At the BEEF-vdW level, N1 Sc6 Sn2 [Fm3̄m, #225] shows a heat of formation of -0.79 eV atom⁻¹.
At the PET-OMAD-S (machine-learned potential) level, B3 Ba4 Li1 N6 [Im3̄m, #229] shows a heat of formation of -1.04 eV atom⁻¹.
At the PBEsol level, F9 Ga2 Sc1 [P3̄m1, #164] shows a heat of formation of -3.07 eV atom⁻¹.
According to PBEsol, Cd1 La1 Pd1 [P6̄2m, #189] has a heat of formation of -0.67 eV atom⁻¹.